[PBE+D3(BJ)] monoclinic CdSnO₂ (cadmium tin oxide) (P2₁/m): calculated E_g = 0.47 eV
[DFT (LDA)] rhombohedral NaICl₂ (R-3m): electron band mass = 0.78 m_0